r²SCAN predicts that ScBiCa2O6 (space group P2_1/c, #14) has a frequency of the highest polar LO mode of 686 1/cm.
HSE06 + spin-orbit coupling gives electrons in tantalum(V) oxide (space group Pbam, #55) a thermopower at 300 K for a doping level of 1e+18 cm⁻³ of -506 μV/K, a thermopower at 300 K for a doping level of 1e+19 cm⁻³ of -311 μV/K, a thermopower at 300 K for a doping level of 1e+20 cm⁻³ of -135 μV/K and a thermopower at 300 K for a doping level of 1e+21 cm⁻³ of -51 μV/K.
r2SCAN and HSE06 gives IrAlLaO6 (space group P-31c, #163) a high-frequency dielectric constant of 5.22, an ionic contribution to the dielectric constant of 14.9, a refraction index of 2.28, a birefringence δ of 0.153, a reflectance in the transparent region below the gap of 0.153 and an electronic polarizability volume of 16.1 Å³ per formula unit.
HSE06 predicts that UKSi2O7 (space group P4/mbm, #127) has a high-frequency dielectric constant of 2.85, a refraction index of 1.69, a birefringence δ of 0.089, a reflectance in the transparent region below the gap of 0.065 and an electronic polarizability volume of 15.9 Å³ per formula unit.
r2SCAN + spin-orbit coupling gives electrons in Al2GeTe (space group I-42d, #122) a (S²σ/τ)_max at T = 300 K of 9.5 ×10¹⁰ W/(m K² s), a (S²σ/τ)_max at T = 600 K of 27 ×10¹⁰ W/(m K² s) and a (S²σ/τ)_max at T = 900 K of 58 ×10¹⁰ W/(m K² s).
HSE06 + spin-orbit coupling predicts that electrons in Zn2Ba2Sb2O (space group P6_3/mmc, #194) has a thermopower at 600 K for a doping level of 1e+18 cm⁻³ of -563 μV/K, a thermopower at 600 K for a doping level of 1e+19 cm⁻³ of -366 μV/K, a thermopower at 600 K for a doping level of 1e+20 cm⁻³ of -179 μV/K and a thermopower at 600 K for a doping level of 1e+21 cm⁻³ of -55 μV/K.
r²SCAN predicts that dicalcium ruthenate (space group P2_1/c, #14) has an rms displacement of Ca along the a axis at 298 K of 0.082 angstrom, an rms displacement of Ca along the b axis at 298 K of 0.102 angstrom, a root-mean-square displacement of calcium along the c axis at 298 K of 0.110 angstrom, an rms displacement of Ru along the a axis at 298 K of 0.062 angstrom, an rms displacement of Ru along the b axis at 298 K of 0.057 angstrom and a root-mean-square displacement of ruthenium along the c axis at 298 K of 0.061 angstrom.
HSE06 + spin-orbit coupling predicts that zinc polonide (space group F-43m, #216) has a 300 K conductivity-to-relaxation-time ratio (undoped) of 0.47 ×10¹⁸ per Ω m s, a 600 K conductivity-to-relaxation-time ratio (undoped) of 1.2 ×10¹⁸ per Ω m s and a 900 K conductivity-to-relaxation-time ratio (undoped) of 2.2 ×10¹⁸ per Ω m s.